First-principles data

r2SCAN ΔSCF on r2SCAN+rVV10 geometries predicts that a C atom (in C5H7NiO2; bonded to H and 2 C) of the adsorbed product of the step O-H* + Ni(acac)2 → O-Ni(acac)* + Hacac on α-cristobalite SiO2(101) slab with single (Q3) silanols at a coverage of 4.9 nm⁻² (coverage 0.61 per nm²) (remark: its lab check passed, but had no case like this; the product may have lower forms) has a C 1s core-level binding energy (CLBE, from the surface's pre-adsorption vacuum level, aligned to one measured peak) of 289.99 eV.